First-principles data

At the LAK level, Mo2SnS6 (space group P-3m1) shows a DOS near EF (about ±0.2 eV) of 0.272 states/eV per atom.
According to HSE, VAgAl2 (space group P4/mmm) has a DOS near EF (about ±0.2 eV) of 0.259 states/eV per atom.
According to AM05, Al5N3P2 (space group R-3m) has a DOS near EF (about ±0.2 eV) of 0.177 states/eV per atom.
According to GGA-PBEsol, Hf2ZrVN4 (space group P4mm) (on the lattice of Hf2ZrTiN4) has a DOS near EF (about ±0.2 eV) of 0.498 states/eV per atom, a spin polarization near EF of 26.85 % and a max. atomic spin moment ms of 0.998 μB.
At the vdW-DF3-opt1 level, V3Pd2 (space group I4/mmm) (on the lattice of V3Au2) shows a DOS near EF (about ±0.2 eV) of 0.937 states/eV per atom.
According to HSE, Pt2B (space group P63/mmc) (+3.38% [0001]/[11-20] shear strain) has a DOS near EF (about ±0.2 eV) of 0.478 states/eV per atom, an E_strained − E_unstrained of -1.133 meV per atom and a tangential stress of -0.378 GPa.
According to rVV10, Ga2Se2Te (space group R-3m) has a DOS near EF (about ±0.2 eV) of 0.325 states/eV per atom.
At the optB88-vdW level, LuNi4Ge (space group F-43m) (constrained to the LuNi4Sn lattice) shows a DOS near EF (about ±0.2 eV) of 0.931 states/eV per atom.
According to HSE, BaAgGaSn2 (space group I4mm) has a DOS near EF (about ±0.2 eV) of 0.206 states/eV per atom.
According to rev-vdW-DF2, Ge3Sn6C (space group R3m) has a DOS near EF (about ±0.2 eV) of 0.149 states/eV per atom.
According to r²SCAN, Zr4InSiC2 (space group P-6m2) has a DOS near EF (about ±0.2 eV) of 0.356 states/eV per atom.
At the r²SCAN level, Y2TiRh3 (space group P4/mmm) shows a DOS near EF (about ±0.2 eV) of 0.600 states/eV per atom, an intraband plasma frequency ωp (isotropic average) of 3.880 eV, an intraband plasma energy for polarisation parallel to the basal plane of 3.675 eV, an intraband plasma energy for polarisation parallel to the c axis of 4.261 eV, a bulk resistivity × MFP, directional mean of 13.84 10⁻¹⁶ Ω m² and a product of resistivity and electron mean free path in the ab plane of 15.09 10⁻¹⁶ Ω m².